Simulation summary

optB86b-vdW gives hexagonal Ga3 Hf5 (No. 193) (+1.6% biaxial strain in the (0001) plane) a theoretical band gap of 0.00 eV.
HSE06 gives Cd2SSe (Cccm) a theoretical band gap of 0.66 eV.